transition-state theory on r2SCAN+rVV10 (no better than guessing on published processes) gives the initial uptake of W(CO)6 after the inhibitor (dimethylamino)trimethylsilane (100 Pa; a full layer wherever it stays) on bare TiN(100) versus amorphous SiO2 with 4.1 OH per nm² (precursor partial pressure 10 Pa) (remark: this method missed its lab check on sticking probabilities; first steps on ideal surfaces, not a film's selectivity; one patch of a glass that a learned potential made; the slab has a lower form; this approach missed its lab check on selectivity; uptake on SiO2 is rough) a decimal log of the ratio of uptake rates on TiN(100) and on SiO2 at 150 °C of 25.2.